Calculated properties

compound & symmetry & functional & mean interband contribution to Im ε between 800 and 2500 nm & mean absorption cross section per unit volume of a small sphere in water at wavelengths from 700 to 1350 nm [μm² per μm³] & mean absorption cross section per unit volume of a small sphere in water at wavelengths from 400 to 700 nm [μm² per μm³] \\
\hline
A15 Mo3Si & Pm-3n & r²SCAN & 39.2 & 4.3 & 8.6 \\
RhPd2Be3 & P4/mmm & r²SCAN & 18.5 & 6.1 & 16.9 \\
PdTe5 & P2/m & r²SCAN & 65.9 & 1.8 & 12.6 \\
Zr5AlSn2 & I4/mcm & r²SCAN & 32.7 & 6.1 & 15.2 \\
SrLa8Co4 & I4/m & r²SCAN & 40.4 & 5.3 & 16.6 \\
VMnB3 & Cmcm & r²SCAN & 35.8 & 4.6 & 13.7 \\
PrY3Zn2 & P21/m & r²SCAN & 41.3 & 4.7 & 18.4 \\
Ta6Fe7 & R-3m & r2SCAN+rVV10 & 52.6 & 3.5 & 11.2 \\
Li2Ni12Si7 & P-6 & r²SCAN & 44.2 & 4.7 & 17.6 \\
Sr3MgIn & Cmcm & r2SCAN+rVV10 & 35.0 & 6.8 & 37.0 \\
Pt5B2 & C2/c & r²SCAN & 31.8 & 5.9 & 18.2 \\
Sr3Zn2Bi4 & C2/m & r²SCAN & 4.4 & 2.58 & 8.7 \\
La2In3Sn3 & Pmmm & r²SCAN & 46.6 & 3.18 & 15.4 \\
Tb3Pt4Ga7 & C2/m & r²SCAN & 48.8 & 4.1 & 17.7 \\
Ti3Si2 & P4/mbm & r²SCAN & 29.5 & 5.6 & 14.2 \\
Sr2Pt2In & C2/c & r²SCAN & 34.1 & 5.5 & 23.6 \\